DFT results

compound	symmetry	functional	remark	result
Ni2MgSi2	Cmcm	r2SCAN	-	length of lattice vector a 6.331 Å; b 5.120 Å; cell parameter along the c axis 8.584 Å; density ρ 4.724 g/cm3; nearest-neighbor distance averaged over all atoms 2.349 Å
AuRuTi4	P4/mmm	PBEsol	-	formation energy per atom -0.44 eV per atom
C10H4N4S4	P21/c	PET-MAD-S 1.6+D3(BJ) (machine-learned potential)	-	formation energy per atom 0.09 eV per atom
YGeTaO6	P42nm	mBJ	doubtful	CBM effective mass 2.01 m₀